Simulation summary

According to DFT-r2SCAN, monoclinic Ba5LaPt4 (C2/m) has an occupation n_5d per Pt atom of 9.4 and a platinum 5d band centre (filled states only, Fermi level at zero) of -2.93 eV.
At the DFT-r2SCAN level, monoclinic Ca2Y3S6 (C2/m) shows a R at λ = 450 nm of 16 %, a R at λ = 550 nm of 12 %, a R at λ = 633 nm of 10 % and a R at λ = 650 nm of 9 %.